VOs3Rh2 (P-62m) by r²SCAN → ΔH_f -0.16 eV atom⁻¹
ThAuSi (P-6m2) by r²SCAN → lowest principal value of ρ_e-ph at 300 K from the r2SCAN functional 110.65 uOhm cm, maximum-to-minimum directional resistivity ratio from the r²SCAN functional 1, ρ_ph(77 K) from Ziman's formula with r2SCAN 24.17 uOhm cm, phonon-limited (1/ρ)(dρ/dT) at T = 300 K from r2SCAN 0.34 % per K, r2SCAN Drude scattering time τ at 300 K 3.6 fs, r2SCAN plasma frequency 3.50 eV
AgInGeS4 (#82) by r²SCAN → volume 23.5 Å3/atom
AgMgF3 (R-3) by HSE06 → calculated band-gap energy 3.99 eV
LuNiC2 (#38) by r²SCAN → mass density 9.37 g/cm³, energy relative to the most stable decomposition products -43 meV/atom, cohesive energy of the solid 6.47 eV atom⁻¹, DOS at the Fermi level 0.22 per eV per atom
BaSrSnO4 (I4mm) by a calculation of effective masses (r²SCAN on HSE06's structure, without spin-orbit coupling) → effective hole mass m_h* along the direction of smallest mass 1.24 m_0, highest hole effective mass in any crystal direction 3.23 m_0, VB1–VB2 splitting at the VBM 0.31 eV, smallest vertical gap to the next band up among states near the conduction band edge 1.43 eV, smallest energy separation to the next band among states near the valence band maximum 0.15 eV, energy of the lowest opposite-spin conduction state above the conduction band minimum 0.00 eV
SnNbSe2 (#187) by r²SCAN → calculated band-gap energy 0.00 eV
clinocervantite (SbO2) by r²SCAN+D4 → net magnetic moment μ 0.00 μB per atom
Bi4CdSe7 (#164) by vdW-DF3-opt2 → volume 27.7 Å3/atom
AgAlS2 (#166) by r²SCAN+rVV10 → mass density 4.26 g/cm³, cohesive energy of the solid 4.12 eV atom⁻¹; vs observed: AgAlS2 (chalcopyrite, I-42d): density = 3.94 g/cm³
Bi2CdTa2O9 (I4/mmm) by HSE06 → calculated band-gap energy 2.86 eV
MoMnGaC (#186) by r²SCAN → volume 12.3 Å3/atom
YNb4TcOs4 (#123) by PBEsol → volume 16.6 Å3/atom
K2CaMgH6 (#225) by r²SCAN → volume 14.9 Å3/atom
Mg4HgO5 (#166) by r²SCAN, harmonic → r2SCAN wavenumber of the lowest Γ-point optical phonon (negative when imaginary) 82 1/cm, frequency of the top phonon branch at Γ at the r2SCAN level, ignoring LO-TO splitting 752 1/cm, lowest r2SCAN vibrational frequency among modes that double the unit cell (negative for an imaginary mode) 8 1/cm, softest unstable phonon frequency calculated with the r2SCAN functional (negative, or 0 if there is none) 0 1/cm, phonon cutoff frequency from r2SCAN 767 1/cm, average phonon frequency (r2SCAN) 365 1/cm
Sc2InAl (#225) by a learned potential, at 300 K with vibrations, on a structure that the potential relaxed and DFT didn't → V(300 K) from an ML potential including phonons 20.82 Å3/atom